DFT results

With DD-PBE0 on HSE06 geometries, we obtain for Sc on Hf's site next to interstitial H in monoclinic HfO2 [P21/c] (charge -1, spin 1/2, about C1 symmetry, nucleus: Hf with 7 O at 2.04 to 2.24 Å, 3.38 Å from the atom with the most spin) (remark: hardly checked against measurements for such a metal; this charge is never the stable one; the orbital term is left out, and may be large; the isotropic part lacks core polarization) a Hf-177 isotropic HFCC of 24.1 MHz and a ¹⁷⁷Hf dipolar HFC A_dip (A∥ = A_iso + 2A_dip) of -0.97 MHz.